Simulation summary

compound	system	theory	remark	result
silicon-I	interstitial Ir (Irᵢ), charge 0, spin 1/2, about Cs symmetry, nucleus: Si with 4 Si at 2.35 to 2.37 Å, 3.8 Å from the atom with the most spin, mean of 2 alike	DFT-HSE06	the isotropic part lacks core polarization	principal ²⁹Si hyperfine value (smallest in size) -13.7 MHz; principal ²⁹Si hyperfine value (middle in size) -13.9 MHz; principal ²⁹Si hyperfine value (largest in size) -19.9 MHz
bare Cu(111)	reaction RuO4 → RuO4* (between the inhibitors) at a full inhibitor layer of 1,2,4-triazole (bound by triazole → C2H2N3* + ½ H2; 5.4 per nm²), 1.48 nm² cell	r²SCAN+rVV10	not checked against measurements; a structure isn't fully relaxed; the inhibitors move aside, over an unknown barrier	reaction energy (from the separated reactants to the adsorbed products) -2.31 eV
anatase TiO2 with 1 Zr for Ti in 8 formula units	(101) film at 0% biaxial strain, space group P-42m	r²SCAN+rVV10	not checked against measurements	share of O in the valence band edge 0.97; share of Ti in the conduction band edge 0.97
the (-203) twin boundary in β-Ga2O3	-	DFT-r2SCAN	may depend on the cell's size	shortest Ga-Ga distance 2.94 Å; shortest Ga-O distance 1.80 Å; shortest O-O distance 2.47 Å
SiH₃⁺ + SiH₂Cl + 2e⁻ fragmentation channel of gas-phase Si₂H₅Cl under electron impact	parent molecule: chlorodisilane	B2GP-PLYP-D3(BJ)//ωB97X-D3(BJ)	not checked against measurements	thermochemical threshold energy at 0 K 11.22 eV
gas-phase dissociative ionization e⁻ + SiH3(NEt2) → SiH2(NEt2)⁺ + H + 2 e⁻	-	r²SCAN-D4//ωB97X-D3(BJ)	not checked against measurements	thermochemical threshold energy at 0 K 9.80 eV
bare W(110) surface relative to amorphous SiO₂ with 4.1 OH nm⁻²	initial uptake of HfCl4 after the inhibitor HCOOH (100 Pa; a layer with a one-molecule gap in each cell wherever it stays), gas-phase precursor at a pressure of 10 Pa	transition-state theory on r²SCAN+rVV10 (no better than guessing on published processes)	this method missed its lab check on sticking probabilities; first steps on ideal surfaces, not a film's selectivity; one patch of a glass that a learned potential made; the slab has a lower form; this approach missed its lab check on selectivity; uptake on SiO2 may be too low; uptake on W(110) is rough	log10 of the uptake rate on W(110) over that on SiO2 (150 °C) 0.0
Ag on W's site in amorphous W2N	mean over sites	RPBE on r²SCAN geometries	not checked against measurements; a learned potential made the glass; sites were chosen for an easy hop of the host's atom	binding energy to a neighbouring W vacancy (positive if they attract) 0.17 eV
the gas-phase dissociative electron attachment e⁻ + TiF(NMe2) → TiF⁻ + NMe2	-	CCSD(T)//ωB97X-D3(BJ)	not checked against measurements	thermochemical threshold energy at 0 K 2.71 eV
HCOO* dissociation to HCO* + O* at the (10-11) surface of ruthenium	-	r²SCAN+rVV10//rev-vdW-DF2	not checked against measurements	reaction energy (each species adsorbed separately) -0.75 eV
the reaction Al(CH3CH(CH2)CH3)2(CH3CH(CH3)O)* → Al(CH3CH(CH2)CH3)(CH3CH(CH3)O)* + CH3CH(CH2)CH3* on Al-terminated γ-TiAl(110)	-	rev-vdW-DF2	this method missed its lab check	activation barrier from the adsorbed reactant 0.09 eV; energy of the transition state relative to the gas-phase reactant -1.97 eV
wz-GaN:Ca,Ta with 33.3% Ca and 16.7% Ta as percentages of all cation sites	zero pressure, one Ga₂₄Ca₁₆Ta₈N₄₈ SQS, single-domain state	r²SCAN+rVV10	not checked against measurements; functionals disagree widely	piezoelectric constant e33 1.36 C/m²
the reaction SiH2F* → SiH2* + F* on Ir(211)	-	rev-vdW-DF2	-	F-Si distance in the transition state (breaking bond) 2.42 Å; magnitude of the transition state's imaginary frequency (rigid slab) 191 cm-1; net Bader charge on the adsorbate in the transition state 0.22 e; zero-point correction to the forward barrier -0.04 eV
methylated amorphous SiO2 (a model of SiOCH), with 2.8 Si-CH3 and 1.4 OH per nm²	reaction O-[C3H9Si]* + AlEt3 → O-AlEt2* + [C3H9Si]Et (AlEt3 = triethylaluminium) at a full inhibitor layer of (dimethylamino)trimethylsilane (bound by SiMe3(NMe2) + H* → SiC3H9* + C2H7N; 0.7 per nm²), 1.45 nm² cell	rev-vdW-DF2//r²SCAN+rVV10	not checked against measurements; one patch of a glass that a learned potential made; the slab may have a lower form	transition-state energy (relative to the separated reactants) 0.90 eV; activation barrier (from the adsorbed state) 1.57 eV; reaction energy (from the separated reactants to the adsorbed products) -1.01 eV; reaction energy (from the separated reactants to the separated products) -0.70 eV
a single Cu adatom on monolayer MoS2 under 1.5% of biaxial tension	-	r²SCAN+rVV10	this method missed its lab check on barriers	hopping diffusion barrier in the easiest direction 0.363 eV
low-density non-crystalline InGaZnO₄ (mass density 5.24 g/cm³)	O atom (bonded to 1 In and 2 Ga; 3.45 Å from the defect) at an O vacancy holding one H (charge +1; as H on metal; the missing O was bonded to 2 Ga and 1 Zn; nearest metals Ga at 1.8 Å, Zn at 2.0 Å, Ga at 2.7 Å, Zn at 3.1 Å and Zn at 3.6 Å)	DFT-r2SCAN	such values missed their lab check; a learned potential made the glass	quadrupole coupling C_Q of ¹⁷O 5.74 MHz; field-gradient asymmetry η 0.41